Calculated properties

Compound & Space group & Functional & Result \\
\hline
double perovskite OsFeCa$_{2}$O$_{6}$ & - & r2SCAN+U & mean Bader basin volume V$_{Bader}$ of Ca 11.2 Å3; mean Bader basin volume V$_{Bader}$ of Fe 7.5 Å3; mean Bader basin volume V$_{Bader}$ of Os 10.5 Å3; mean Bader basin volume V$_{Bader}$ of O 12.2 Å3 \\
Ba8Sb5Cl & I-4 & r2SCAN+rVV10 & mean Bader basin volume V$_{Bader}$ of Ba 31.0 Å3; mean Bader basin volume V$_{Bader}$ of Sb 55.0 Å3; mean Bader basin volume V$_{Bader}$ of Cl 38.5 Å3 \\
Ca$_{2}$P$_{2}$Se$_{6}$ & P2$_{1}$/c, no. 14 & r2SCAN & mean Bader basin volume V$_{Bader}$ of Ca 14.6 Å3; mean Bader basin volume V$_{Bader}$ of P 14.5 Å3; mean Bader basin volume V$_{Bader}$ of Se 32.5 Å3 \\
C$_{6}$H$_{10}$CdN$_{4}$O$_{8}$S$_{2}$ & P2$_{1}$/c, no. 14 & r2SCAN+rVV10 & mean Bader basin volume V$_{Bader}$ of Cd 14.8 Å3; mean Bader basin volume V$_{Bader}$ of C 10.6 Å3; mean Bader basin volume V$_{Bader}$ of O 17.4 Å3; mean Bader basin volume V$_{Bader}$ of N 12.8 Å3; mean Bader basin volume V$_{Bader}$ of H 3.4 Å3; mean Bader basin volume V$_{Bader}$ of S 5.0 Å3 \\
NbTbBa$_{2}$O$_{6}$ & I4/m, no. 87 & r2SCAN & mean Bader basin volume V$_{Bader}$ of Ba 22.9 Å3; mean Bader basin volume V$_{Bader}$ of Tb 13.3 Å3; mean Bader basin volume V$_{Bader}$ of Nb 8.8 Å3; mean Bader basin volume V$_{Bader}$ of O 14.0 Å3 \\
NpY$_{2}$O$_{6}$ & P4$_{2}$/mnm, no. 136 & r2SCAN+U & mean Bader basin volume V$_{Bader}$ of Y 12.7 Å3; mean Bader basin volume V$_{Bader}$ of Np 14.1 Å3; mean Bader basin volume V$_{Bader}$ of O 15.4 Å3 \\
Sc$_{4}$La$_{2}$Si$_{3}$O$_{2}$ & I4/mmm, no. 139 & r2SCAN & mean Bader basin volume V$_{Bader}$ of La 25.0 Å3; mean Bader basin volume V$_{Bader}$ of Sc 11.0 Å3; mean Bader basin volume V$_{Bader}$ of Si 32.9 Å3; mean Bader basin volume V$_{Bader}$ of O 13.4 Å3 \\
KScSe$_{2}$O$_{6}$ & P6$_{3}$mc, no. 186 & r2SCAN & mean Bader basin volume V$_{Bader}$ of K 20.0 Å3; mean Bader basin volume V$_{Bader}$ of Sc 8.3 Å3; mean Bader basin volume V$_{Bader}$ of Se 15.2 Å3; mean Bader basin volume V$_{Bader}$ of O 16.0 Å3 \\
AgCsTe$_{3}$ & C2/c, no. 15 & r2SCAN+rVV10 & mean Bader basin volume V$_{Bader}$ of Cs 38.7 Å3; mean Bader basin volume V$_{Bader}$ of Ag 25.6 Å3; mean Bader basin volume V$_{Bader}$ of Te 40.9 Å3 \\
CrPd4Pt3 & Immm & r2SCAN & mean Bader basin volume V$_{Bader}$ of Cr 9.6 Å3; mean Bader basin volume V$_{Bader}$ of Pd 14.6 Å3; mean Bader basin volume V$_{Bader}$ of Pt 17.0 Å3 \\
Al$_{2}$Au$_{3}$NiZr$_{2}$ & P3m1, no. 156 & r2SCAN & mean Bader basin volume V$_{Bader}$ of Zr 14.1 Å3; mean Bader basin volume V$_{Bader}$ of Ni 17.1 Å3; mean Bader basin volume V$_{Bader}$ of Au 25.4 Å3; mean Bader basin volume V$_{Bader}$ of Al 9.1 Å3 \\
InYO$_{3}$ & R$\bar{3}$c, no. 167 & r2SCAN & mean Bader basin volume V$_{Bader}$ of Y 13.6 Å3; mean Bader basin volume V$_{Bader}$ of In 11.0 Å3; mean Bader basin volume V$_{Bader}$ of O 13.8 Å3 \\
ZnTb$_{2}$BaO$_{5}$ & Pnma, no. 62 & r2SCAN & mean Bader basin volume V$_{Bader}$ of Ba 22.9 Å3; mean Bader basin volume V$_{Bader}$ of Tb 13.4 Å3; mean Bader basin volume V$_{Bader}$ of Zn 9.4 Å3; mean Bader basin volume V$_{Bader}$ of O 13.3 Å3 \\
Au$_{3}$SrGe & I4mm, no. 107 & r2SCAN & mean Bader basin volume V$_{Bader}$ of Sr 19.0 Å3; mean Bader basin volume V$_{Bader}$ of Au 25.1 Å3; mean Bader basin volume V$_{Bader}$ of Ge 16.9 Å3 \\
Fe$_{9}$Nb$_{2}$Sc & R$\bar{3}$m, no. 166 & r2SCAN & mean Bader basin volume V$_{Bader}$ of Sc 10.9 Å3; mean Bader basin volume V$_{Bader}$ of Nb 15.3 Å3; mean Bader basin volume V$_{Bader}$ of Fe 13.5 Å3 \\
RhRuLaAs$_{2}$ & I$\bar{4}$m2, no. 119 & r2SCAN & mean Bader basin volume V$_{Bader}$ of La 22.6 Å3; mean Bader basin volume V$_{Bader}$ of Ru 17.5 Å3; mean Bader basin volume V$_{Bader}$ of Rh 17.5 Å3; mean Bader basin volume V$_{Bader}$ of As 19.5 Å3 \\
K2CrNpSe4 & P2/m & r2SCAN+rVV10 & mean Bader basin volume V$_{Bader}$ of K 21.3 Å3; mean Bader basin volume V$_{Bader}$ of Cr 12.2 Å3; mean Bader basin volume V$_{Bader}$ of Np 21.3 Å3; mean Bader basin volume V$_{Bader}$ of Se 34.7 Å3 \\
SrCd3Cl8 & R-3m & r2SCAN+rVV10 & mean Bader basin volume V$_{Bader}$ of Sr 18.2 Å3; mean Bader basin volume V$_{Bader}$ of Cd 16.2 Å3; mean Bader basin volume V$_{Bader}$ of Cl 30.6 Å3 \\
Mo$_{3}$WTe$_{2}$Se$_{4}$S$_{2}$ & P3m1, no. 156 & r2SCAN+rVV10 & mean Bader basin volume V$_{Bader}$ of W 15.8 Å3; mean Bader basin volume V$_{Bader}$ of Mo 13.7 Å3; mean Bader basin volume V$_{Bader}$ of Te 27.2 Å3; mean Bader basin volume V$_{Bader}$ of Se 24.3 Å3; mean Bader basin volume V$_{Bader}$ of S 22.4 Å3 \\
C3H14F5N & P-1 & r2SCAN+rVV10 & mean Bader basin volume V$_{Bader}$ of C 9.5 Å3; mean Bader basin volume V$_{Bader}$ of H 4.4 Å3; mean Bader basin volume V$_{Bader}$ of N 8.3 Å3; mean Bader basin volume V$_{Bader}$ of F 17.8 Å3 \\
CuLa$_{2}$Ca & P4mm, no. 99 & r2SCAN & mean Bader basin volume V$_{Bader}$ of Ca 18.5 Å3; mean Bader basin volume V$_{Bader}$ of La 37.3 Å3; mean Bader basin volume V$_{Bader}$ of Cu 31.1 Å3 \\
AlCu$_{4}$Lu & Cmmm, no. 65 & r2SCAN & mean Bader basin volume V$_{Bader}$ of Lu 14.9 Å3; mean Bader basin volume V$_{Bader}$ of Cu 15.9 Å3; mean Bader basin volume V$_{Bader}$ of Al 9.4 Å3 \\
Ti2Ni5Cu & I4/mmm & r2SCAN & mean Bader basin volume V$_{Bader}$ of Ti 9.0 Å3; mean Bader basin volume V$_{Bader}$ of Ni 12.6 Å3; mean Bader basin volume V$_{Bader}$ of Cu 12.1 Å3 \\
CeU3O8 & Cmmm & r2SCAN+U & mean Bader basin volume V$_{Bader}$ of Ce 16.5 Å3; mean Bader basin volume V$_{Bader}$ of U 15.7 Å3; mean Bader basin volume V$_{Bader}$ of O 12.6 Å3 \\